r²SCAN+rVV10 gives Mo(NMe2)4 adsorbed on Si0.5Ge0.5(100)-(2×1), with one H on each dimer atom (0.82 intact molecules per nm²) (remark: the gap nearly closes, so it's sensitive to the cell and method; one random arrangement of the alloy) a shortest nonbonded distance from H of the adsorbed species to Ge of the substrate surface of 2.95 Å.